Simulation summary

crystal	symmetry	case	functional	result
Mg3Sn3Se2Te4	C2/m	+2% uniaxial strain along [001]	HSE06 hybrid DFT	distance from Te to its farthest first-shell neighbor 3.303 Å
Hg3Zn3Se4Te2	Cm	+0.8% biaxial strain in the (100) plane	HSE06 hybrid DFT	distance from Te to its farthest first-shell neighbor 2.800 Å; ε_⊥ (normal to the (100) plane) -0.835 %
In5Te6	C2/m	-4.5% biaxial strain in the (010) plane	r2SCAN meta-GGA	distance from Te to its farthest first-shell neighbor 3.155 Å; ε_⊥ (normal to the (010) plane) 4.139 %
WReS2Te2	Cm	at 6 GPa	r²SCAN+D3(BJ)	distance from Te to its farthest first-shell neighbor 2.742 Å; volumetric strain -9.086 %